Computed values

r2SCAN on HSE06 geometries gives C_O in quartz (silicon dioxide) [P3_221, trigonal] (charge 0, spin 1, about C1 symmetry, nucleus: O with 2 Si at 1.61 to 1.62 Å, 2.78 Å from the atom with the most spin) (remark: in a test radical the isotropic part was over 25% off the all-electron value) an isotropic ¹⁷O hyperfine coupling a of -8.85 MHz and an axial ¹⁷O hyperfine coupling b (A∥ = a + 2b) of -3.09 MHz.
hybrid DFT (HSE06) gives C on O's site next to interstitial F in monoclinic HfO2 [P21/c] (charge 0, spin 1/2, on the O site with 3 Hf at a mean 2.08 Å, about C1 symmetry, nucleus: O with 3 Hf at 2.02 to 2.11 Å, 2.69 Å from the atom with the most spin) (remark: a lower, rearranged state exists) an isotropic ¹⁷O hyperfine coupling a of -8.80 MHz, an axial ¹⁷O hyperfine coupling b (A∥ = a + 2b) of -2.79 MHz, a quadrupole coupling eQVzz/h of ¹⁷O of 1.37 MHz, a field-gradient asymmetry η of 0.59, a net spin on the atom (in its Voronoi cell) of 0.017 electrons and a net s spin on the atom (in its PAW sphere) of 0.001 electrons.